Simulation summary

With r²SCAN+rVV10, we obtain for polar HfO<sub>2</sub> (Pca2_1, No. 29) with 12.5% overall cation-site La occupancy built up by successively filling adjacent cation layers parallel to the bc plane and 3.12% of the O positions left empty to compensate (stress-free, Hf28La4O62 cell) (remark: not checked against measurements) a mean electronic dielectric constant of 4.66.
Calculations on the reaction Ca(Me2amd)2* → Ca vacancy + Ca(Me2amd)2(g) (Me2amd = N,N'-dimethylacetamidinate) at a top Ca atom (originally bonded to 7 F) on CaF<sub>2</sub>(111) slab (1.52 nm² cell) with ωB97M-V//r²SCAN+rVV10 (remark: not checked against measurements; a state may be metastable) yield an energy change on desorption of the etch product of 4.77 eV.
With HSE06 on r²SCAN geometries, we obtain for an O atom (bonded to 2 In and 1 Ga; 3.02 Å from the defect) at interstitial H (charge -1; as H on metal; nearest metals Zn at 1.7 Å, In at 1.9 Å, In at 3.1 Å, Zn at 3.2 Å and In at 3.2 Å) in amorphous 4:1:1 indium-gallium-zinc oxide (remark: such values missed their lab check; a learned potential made the glass; usually not the lowest form at this charge) an oxygen-17 quadrupolar coupling C_Q of 5.76 MHz.
With HSE06-D3(BJ)//r²SCAN+rVV10, we obtain for the etch step *Zr + *OH + HF(g) + NH3(g) → *Zr-F + H2O(g) + NH3(g) (HF turning OH into H2O, with NH3 as the proton's relay) on hydroxylated monoclinic ZrO2(001), with 7.5 bridging OH per nm² (1.07 nm² cell) (remark: not checked against measurements; a better way to the gas may need less; a higher saddle may lie on the way; a lower path may exist; the saddle covers only a later part of the step) an overall reaction barrier, taken as the greatest climb from any state to a later one on the energy profile including desorption of 2.23 eV.
With HISS, we obtain for an In vacancy near the interface of HfO2 on In-terminated InAs(001) (1.0 Å into the InAs from interface 2, the lower cation-terminated (001) face of InAs against HfO2, at a site bonded to 2 As + 2 O) (remark: one site in one model; the defect moves or rebonds away from this site; the same calculation in HSE06 missed its lab check) a trap energy E<sub>T</sub> − E<sub>V</sub> for the +3/+1 transition, with respect to the InAs valence band of 0.50 eV.
With rev-vdW-DF2, we obtain for the band of the rock of CH3 bonded to N (the 3rd highest in wavenumber of 4 such; one mode per cell) at the reacting site after the step SiMe3(NMe2) → SiMe3* + NMe2* on bare Au(111) surface (1.2 nm² cell) (remark: such values missed their lab check in r2SCAN+rVV10; the real surface's full reconstruction is left out; the product may have lower forms) a band position (harmonic approximation) of 1053 cm⁻¹.
Calculations on an O atom (bonded to 4 In; 3.18 Å from the defect) at an O vacancy with one H 2.6 Å away (charge -1; as H on metal; the missing O was bonded to 2 In and 1 Ga; the metals nearest to the vacant site are In at 1.4 Å, In at 1.9 Å, Ga at 2.2 Å, In at 3.4 Å and In at 3.4 Å) in amorphous In-Ga oxide (In:Ga = 2:1) with HSE06 on r²SCAN geometries (remark: such values missed their lab check; a learned potential made the glass; metals trap two of the electrons, and in HSE06 such forms are almost never as stable as charge +1) yield an oxygen-17 quadrupolar coupling C_Q of 1.93 MHz.
With HSE06, we obtain for an Ag<sub>i</sub> center in cubic Sc<sub>2</sub>O<sub>3</sub> (Ia-3, #206) (remark: a lower state may be missing; the guest may have taken a host atom's site; less sure for a partly filled d or f shell; the host's gap may be too narrow; this method missed its lab check) a transition level (−/+) above E<sub>v</sub> of 4.67 eV and a transition level (−/+) below E<sub>c</sub> of 1.04 eV.
With HISS, we obtain for interstitial carbon near the 4H-SiC(11-20)/SiO<sub>2</sub> interface (4.6 Å into the amorphous SiO2 from interface 2, bonded to 1 O + 1 Si at charge +2, bonded to 1 O + 2 Si at charge -2, Fermi level at the VBM of 4H-SiC, against graphite) (remark: one site in one model; includes a wider rearrangement of the stack; not checked against measurements) a formation energy of the +1 charge state of 4.26 eV and a formation energy of the 0 charge state of 4.81 eV.
Calculations on antipolar orthorhombic Hf<sub>0.5</sub>Zr<sub>0.5</sub>O<sub>2</sub> (space group Pbca) in which gadolinium substitutes for 12.5% of the cations and fluorine for 6.25% of the anions (stress-free, one quasi-random Hf14Zr14Gd4O60F4 cell) with r2SCAN (remark: not checked against measurements) yield a min(a<sub>pc</sub>, b<sub>pc</sub>, c<sub>pc</sub>) of 5.087 Å, an intermediate pseudo-cubic cell parameter of 5.146 Å and a largest of the three pseudocubic cell lengths of 5.287 Å.
With LAK on r²SCAN geometries, we obtain for an O atom (bonded to 1 In and 2 Ga; to 2 Ga and 1 Zn without the defect; 3.03 Å from the defect) at interstitial H (charge +1; as a hydroxyl; nearest metals Ga at 2.5 Å, Zn at 2.5 Å, Zn at 2.6 Å, In at 2.8 Å and Ga at 3.0 Å) in amorphous 1:2:1 indium-gallium-zinc oxide (remark: such values missed their lab check; a learned potential made the glass) an oxygen-17 quadrupolar coupling C_Q of 5.63 MHz.
With r2SCAN, we obtain for an O atom (bonded to 1 Ga and 3 Zn; 2.70 Å from the defect) at an O vacancy holding one H (charge +1; as H on metal; the missing O was bonded to 2 Ga and 1 Zn; nearest metals Ga at 2.1 Å, Zn at 2.3 Å, Ga at 2.4 Å, Ga at 3.0 Å and Zn at 3.2 Å) in gallium zinc oxide (amorphous, 1 Ga per 2 Zn) (remark: such values missed their lab check; a learned potential made the glass; includes a lasting rearrangement of the glass; the sign means little, as η is near 1) an oxygen-17 quadrupolar coupling C_Q of -1.50 MHz and an EFG asymmetry parameter η of 0.99.
Calculations on a Ga atom (bonded to 5 O at 1.83 to 2.22 Å) (the higher in coupling of 2 such) in amorphous 3:2:1 indium-gallium-zinc oxide (defect-free, quenched sample 4) with LAK on r²SCAN geometries (remark: such values missed their lab check; a learned potential made the glass) yield a ⁷¹Ga QCC (C_Q) of 23.9 MHz.
Calculations on gaseous GaCl2(Me-amd) (name: dichloro(N,N'-dimethylacetamidinato)gallium) with binary-encounter-Bethe (BEB) theory on Hartree-Fock orbitals with an ωB97M-V threshold (remark: this method missed its lab check) yield a peak electron-impact total ionization cross section (TICS) of 21.8 Å².
Calculations on vacancy-mediated migration of palladium in HfC (Fm-3m, #225) (on Hf's site, paired with a vacancy of Hf) with RPBE on r²SCAN geometries (remark: not checked against measurements; a lower path may be missing; activation energies built on it missed their lab check) yield a 3D migration barrier of 5.42 eV and an E<sub>saddle</sub>,max (solute hops) − E<sub>min</sub> (solute–vacancy pair) of 3.70 eV.
Calculations on the product complex of the gas-phase protolysis Sc(acac)3 + HI → Sc(acac)2I + Hacac (singlet; Hacac: acetylacetone (enol), acac: acetylacetonate) with ωB97X-D3(BJ) yield a scandium–oxygen distance for the bond that the reaction cleaves of 2.18 Å, a Mayer bond order of the reaction's scissile Sc–O bond of 0.31, a hydrogen–iodine distance for the bond that the reaction cleaves of 3.79 Å, a Mayer bond order of the reaction's scissile H–I bond of 0.00, a Sc-I bond distance (bond that forms during the reaction) of 2.79 Å and a MBO of the Sc–I bond that forms in the reaction of 0.84.
With PBE0-D3(BJ)//ωB97X-D3(BJ), we obtain for the gas-phase abstraction Co(Me-amd)2 + CH3 → Co(CH3NC(CH3)NCH2)(Me-amd) + CH4 (Me-amd: N,N'-dimethylacetamidinate) (remark: the same calculation in ωB97M-V missed its lab check on transition metals' reaction enthalpies; spin-contaminated) a ΔH of reaction at 298 K of -83.8 kJ mol⁻¹.
Calculations on the oxidation of the Si-Si bond in the silicon cluster model SiH<sub>2</sub>(SiH<sub>3</sub>)-SiH<sub>3</sub> by H<sub>2</sub>O<sub>2</sub> in aqueous solution (6 further explicit waters, etchant at 1 mol/L, multistep oxidation) with B3LYP-D4/C-PCM (remark: this method missed its lab check) yield a free energy difference at 25 °C between the two points that fix the ωB97M-V barrier (upper minus lower) of 117.4 kJ mol⁻¹.
Calculations on the aqueous cleavage of the Si-O bond of Si(OSiH3)(OH)2-OH (a cluster model of SiO2) by HF with HCl (3 further explicit waters, etchant at 1 mol/L, its parts already together, associative path) with ωB97M-V/C-PCM//B3LYP-D4 (remark: this method missed its lab check) yield a ΔG<sub>RC</sub> relative to isolated reactants (T = 25 °C) of 13.9 kJ mol⁻¹, a G<sub>rel</sub> of the 1st TS (Si–F formation with 3-fold H transfer, 25 °C, separated reactants as reference) of 63.2 kJ mol⁻¹, a free-energy difference at 25 °C (first intermediate, an adduct, minus separated reactants) of 19.5 kJ mol⁻¹, a Gibbs energy ΔG of the 2nd intermediate (addition complex) relative to the infinitely separated reactants at 25 °C of 17.4 kJ mol⁻¹, a Gibbs energy at 25 °C of the second transition state, where the silicon–oxygen bond breaks, referenced to infinitely separated reactants of 20.8 kJ mol⁻¹ and a G<sub>rel</sub> of the product complex (25 °C, reference: infinitely separated reactants) of -13.5 kJ mol⁻¹.
Calculations on Ga on Al's site next to interstitial H in α-Al2O3 (R-3c) (net spin 0 μB at charge -1 and 1 μB at charge -2) with HISS (remark: from an extrapolated curve; such values missed their lab check) yield a Franck–Condon relaxation energy in charge state -2 after a vertical transition from charge state -1 of 1.91 eV and a dimensionless Huang–Rhys coupling constant S for the defect relaxing in charge state -2 from its charge -1 geometry of 35.
With r2SCAN, we obtain for wurtzite GaN with Be on 12.5% of the cation sites and Hf on 12.5% of the cation sites (stress-free, one quasi-random Ga36Be6Hf6N48 cell, uniform polarization reversal through the layered hexagonal structure) (remark: not checked against measurements) a ΔE<sub>sw</sub> (switching barrier) of 329.9 meV per formula unit, an energy of the switched state relative to the initial state, with the dopant sites unchanged of -1.0 meV per formula unit and a spontaneous polarisation along c, taken as half the switched charge of 126.7 μC cm⁻².
With r2SCAN, we obtain for IrAl<sub>3</sub> (P6<sub>3</sub>/mmc, #194) (Na3As-type structure, in tension along [0001], other stresses relaxed) a transverse strain perpendicular to the loading direction and to [2-1-10] at 1% tensile strain of -0.1 %, a transverse strain perpendicular to the loading direction and to [2-1-10] at 2.5% tensile strain of -0.2 %, a transverse strain perpendicular to the loading direction and to [2-1-10] at 5% tensile strain of -0.5 %, a transverse strain perpendicular to the loading direction and to [2-1-10] at 7.5% tensile strain of -0.7 %, a transverse strain perpendicular to the loading direction and to [2-1-10] at 10% tensile strain of -0.9 % and a transverse strain perpendicular to the loading direction and to [2-1-10] at 12.5% tensile strain of -1.1 %.
Calculations on an O atom (bonded to 4 Zn; 3.81 Å from the defect) at an O vacancy (charge +2; the missing O was bonded to 1 Ga and 2 Zn; nearest metals Zn at 1.8 Å, Zn at 1.8 Å, Ga at 2.9 Å, Zn at 3.1 Å and Zn at 3.5 Å) in amorphous Ga-Zn oxide (Ga:Zn = 1:5) with HSE06 on r²SCAN geometries (remark: such values missed their lab check; a learned potential made the glass) yield an oxygen-17 quadrupolar coupling C_Q of 2.86 MHz.
Calculations on the reaction Ir(EtCp)(CO)2* → Ir(CO)2* + (EtCp)* on Ir(111) precovered with 1.9 (EtCp) per nm² (1.61 nm² cell) with optB88-vdW//rev-vdW-DF2 (remark: the same calculation in rev-vdW-DF2 missed its lab check on clean surfaces' barriers; an adsorbate's ring lies on the surface, and has nearly left its metal; the barrier may be too high, as the path starts above the reactants' lowest state) yield a forward activation barrier from the adsorbed reactant of 0.77 eV.